First-principles data

crystal & space group & system & method & remark & average Fermi velocity [×10⁵ m/s] \\
\hline
La3GaBr3 & Pm-3m & r2SCAN structure & GGA-PBEsol & without dispersion, so weakly bound layers or chains may lie too far apart & 5.07 \\
Heusler Pd$_2$ZrAl & Fm$\bar{3}$m, no. 225 & at the r2SCAN equilibrium geometry & GGA-PBEsol & the lattice has imaginary phonons at 295 K in one or more functionals & 4.59 \\
BaAu$_2$Sn$_2$ & P4/nmm, no. 129 & at the r2SCAN equilibrium geometry & GGA-PBEsol & - & 7.54 \\
Mo3Pt2N & P4132 & r2SCAN structure & r²SCAN & - & 2.25 \\